Computed values

[PBE] orthorhombic Si2CGe(100) surface (Pmn2_1), film 12.4 angstroms in thickness: IP = 5.0 eV
[r2SCAN] orthorhombic HgCdTe2(110) surface (Pmc2_1), film 4.0 angstroms in thickness: IP = 5.4 eV
[RPBE+D3] SnGeO4 (P-421m), (001) surface, 6.1 Å film: IP = 7.7 eV
[HSE03] CdS, (11-20) film, about 8 Å thick, with Se for the outermost S: IP = 6.5 eV
[LDA] orthorhombic ZnHgF4(100) surface (Cmmm), film 3.5 angstroms in thickness: IP = 7.4 eV
[WC] rock-salt BaSe(001) surface (Fm-3m), film 6.6 angstroms in thickness: IP = 4.2 eV [measured: BaSe (cubic, Fm-3m): ionisation energy = 4.7 eV (298 K, photoelectric threshold)]
[PBEsol+D3] orthorhombic Al2LiNaSe4(010) surface (C222_1), film 9.6 angstroms in thickness: IP = 4.4 eV
[LDA] trigonal Be3MgO4(11-20) surface (P3m1), film 7.2 angstroms in thickness: IP = 6.3 eV